GaAs (gallium arsenide) (F-43m), periodically ordered alloy containing 1 C_Ga per 8 Ga lattice sites, F-43m Ga7CAs8 simulation cell, zero net charge by DFT (PBEsol) → mean lattice constant a (of the host's cell) 5.557 Å
gas-phase silylation IrCp(CO)2 + SiH4 → Ir(SiH3)(CO)2 + CpH by PW6B95-D3(BJ)//ωB97X-D3(BJ) (remark: not checked against measurements; a lower saddle may exist) → transition-state enthalpy at 298 K (relative to the separated reactants, singlet path, step 1 of 2) 119.2 kJ/mol
surface reaction CHCC(a) → CH(a) + C2(a) on Si-terminated CoSi2(111) with O preadsorbed at 8.1 atoms nm⁻², periodic surface cell of 1.12 square nanometres by optB88-vdW//rev-vdW-DF2 (remark: the same calculation in rev-vdW-DF2 missed its lab check on clean surfaces' barriers; the surface itself rearranges; the layer rearranges into a lower form than its reference; an adsorbed state may be short-lived; the layer has a lower arrangement that the search missed; the barrier may be too high, as the path starts above the reactants' lowest state; counts from the reactant's rearranged layer; the top may be too high, as its layer is in a higher form than the reactant's; the search may have missed a lower arrangement of the layer; may include a further rebuilding of the surface) → activation barrier from the adsorbed reactant 1.91 eV, reverse activation barrier from the separately adsorbed products 0.79 eV
adsorbed CH2CHCCH on β-phase Mo2N(001) with a mixed Mo–N termination by detailed balance with unit sticking on rev-vdW-DF2 (remark: this method missed its lab check on binding energies; the program warned about an electronic state) → log10 of the desorption rate constant in s⁻¹ (200 °C) -19.6, log10 of the desorption rate constant in s⁻¹ (300 °C) -12.8, log10 of the desorption rate constant in s⁻¹ (400 °C) -8.1
pristine W(110), HfCl4 adsorbed on a full inhibitor layer of isopropanol (bound by iPrOH → C3H7O* + ½ H2; 4.0 per nm²), less one molecule per cell,, at a gas pressure of 10 Pa, in a 1.48 nm² simulation cell by transition-state theory on optB88-vdW//r2SCAN+rVV10 (remark: not checked against measurements; with estimated vibrations) → log10 of the equilibrium fractional coverage by the intact molecule, ignoring reactions (250 °C) -9.0
elementary step NH2* + O* → NH* + OH* on Ni(111) by harmonic transition-state theory on rev-vdW-DF2 (remark: this method missed its lab check on barriers) → log10 of the forward rate constant in s⁻¹ (200 °C, per site at unit coverages) 4.0, log10 of the forward rate constant in s⁻¹ (300 °C, per site at unit coverages) 5.6, log10 of the forward rate constant in s⁻¹ (400 °C, per site at unit coverages) 6.7, log10 of the backward rate constant in s⁻¹ (300 °C, per site at unit coverages) 3.9
amorphous SiO2 with 4.1 OH per nm², band of the rock of CH2 bonded to C and N (mixed with the rock of CH3 bonded to C; rock of CH3 bonded to N; the higher in wavenumber of 2 such; one mode per cell) at the reacting site after the step O-H* + Hf(NEtMe)4 → O-Hf(NEtMe)3* + HNEtMe, 1.5 nm² cell by r2SCAN+rVV10 (remark: not checked against measurements; one small patch, and a learned potential made the glass; the product may have lower forms) → infrared intensity (per cell, field normal to the surface) 1.4 km/mol
t-HfO2 (101) slab in vacuum (P42/nmc, 8 cation layers), (a, b, c) = (3.6, 3.6, 5.2) Å for indexing, 2:1 F-for-O exchange on both faces, 4 O replaced per face per 45 Å² cell by r2SCAN+rVV10 (remark: not checked against measurements; it may have no barrier to the lower form; only metastable) → mean bond length of F bound to 3 cations (inside the film) 2.18 Å, mean Bader charge of F bound to 3 cations (inside the film) -0.78 e
Ta3Be2 (P4/mbm), (110) surface orientation, [001] transport direction, no grain boundaries, purely diffuse surface scattering by r2SCAN + a Boltzmann size-effect model (remark: not checked against measurements; its bulk resistivity comes from a calculation that missed its lab check; the phonons aren't converged) → square-wire resistivity at 295 K (5 nm wide) 31.1 μΩ cm, square-wire resistivity at 295 K (10 nm wide) 26.1 μΩ cm, square-wire resistivity at 295 K (20 nm wide) 23.6 μΩ cm
fluorinated α-phase Al2O3(0001) with 15.3 F per square nanometre, reaction Al* + F* + Ga(NMe2)3(g) → Al(NMe2)* + GaF(NMe2)2(g) at a top Al atom (originally bonded to 3 O and 3 F), in-plane supercell area: 1.37 nm2 by r2SCAN+rVV10 (remark: not checked against measurements) → reaction energy of the ligand's uptake 1.27 eV
Ce-substituted Pca2₁ HfO2, 6.25% of cation sites, (001)-oriented film at -2% epitaxial strain, biaxial, one Hf30Ce2O64 special quasirandom structure, uniform switching in which polar layers become spacers and vice versa by r2SCAN meta-GGA (remark: not checked against measurements) → switching barrier 74.7 meV per formula unit, energy of the reversed state relative to the start, with the dopants left in place 0.0 meV per formula unit, spontaneous polarization (half the charge switched along c) 55.8 μC/cm²
a-SiO2 (1 OH per 6 Si, Si36O75H6 supercell), reaction Si-OH + HF → Si-F + H2O of one molecule with one Si-OH bond, attack at Si in 4-fold O coordination, leaving O attached to 1 H and 1 Si with a bond angle of 118°, at one 1.62 Å bond selected for a low-energy TS by r2SCAN+rVV10 (remark: not checked against measurements; the glass is a bond-switching model) → energy of the molecule beside the bond before it reacts (relative to the free gas and the empty glass) -0.62 eV